Calculated properties

| Compound | Space group | Functional | V/N [Å^3/atom] |
|---|---|---|---|
| Sc2AlN3 | P-3m1, #164 | PET-MAD-S 1.6 (machine-learned potential) | 10.3 |